- Li14P2N6O3 [P-3], neutral Li vacancy defect (v_Li) (9-fold site), 25-atom supercell, elemental reference states: MACE-MPA-0 (machine-learned potential) energy of formation 0.84 eV
- Mg3Y3RhAgCu [P3], neutral N interstitial (N_i), 27-atom supercell, elemental reference states: PET-MAD-S 1.6 (machine-learned potential) energy of formation -1.91 eV
- CaInF6 [Fm-3m]: DFT-r2SCAN mean density of states in a window of roughly ±0.2 eV centred on EF 1.757 states/eV per atom
- Nb4Mn3Fe [Pmmm]: DFT-PBEsol unit-cell edge length a 3.031 Å, lattice parameter b 4.283 Å, cell parameter along the c axis 8.542 Å
- In2Te2S3 [C2/m]: rev-vdW-DF2 cell volume per atom 27.9 A^3/atom
- Ti6Co5Ni3Zn2 [Pm]: MACE-MPA-0 (machine-learned potential) GH 47.68 GPa, isotropic Young's modulus in the Voigt–Reuss–Hill (VRH) scheme 130.3 GPa, max. Γ phonon freq. (computed cell) 302.0 cm^-1, excess enthalpy over a mechanical mixture of R-3m Ti3Co4Zn and R-3m Ti3Ni4Zn -0.273 meV per atom, isotropic Poisson ratio (VRH) 0.367, longitudinal wave velocity of the polycrystalline aggregate 5.641 km/s
- LaAu2Ag2 [I4/mmm], (100) surface, 4.0 Å film: WC mean density of states in a window of roughly ±0.2 eV centred on EF 0.792 states/eV per atom
- MgFeRh4Al2 [P4/mmm], Ga substituting for Al (site 1 of 2), 1 in 8: PBEsol+DMFT maximum PM-phase persistent d-shell moment 2.985 μ_B, largest instantaneous d-shell moment m_inst 3.117 μ_B
- WRu2Pt [P4/mmm]: WC mean density of states in a window of roughly ±0.4 eV centred on EF 0.615 states/eV per atom
- RuCo2Rh6 [Immm]: DFT-PBEsol magnetization M 0.14 Bohr magnetons per atom
- YRhBi2 [P4/nmm], (100) slab, slab thickness = 11.3 Å: r2SCAN+SOC work function 3.97 eV
- ordered Mg2.5Zn0.5Ga2 [P4/mmm], neutral Ga vacancy defect (v_Ga) (site 2 of 2), 40-atom supercell, elemental reference states: PET-OMat-S (machine-learned potential) (remark: doubtful: it relaxed to a cell whose proportions differ from the given one's by over 8%) energy of formation 0.41 eV
- MoO3 [P1], neutral Mo vacancy defect (v_Mo) (site 3 of 4), calculated in a cell of 32 atoms: DFT-PBEsol mean outward NN displacement Δr around the defect -0.076 Å, displacement d_max of the most displaced host atom 1.303 Å
- BaCu2Si [Pmmn]: DFT (LDA) mean density of states in a window of roughly ±0.4 eV centred on EF 0.431 states/eV per atom
- Fe4SiGe3 [Im-3m]: DFT (LDA) mean density of states in a window of roughly ±0.4 eV centred on EF 0.601 states/eV per atom
- Ti2In3 [P4/m], Ta replacing Ti (Ta_Ti), 1 in every 12 substituted: DFT-HSE06 mean density of states in a window of roughly ±0.4 eV centred on EF 0.422 states/eV per atom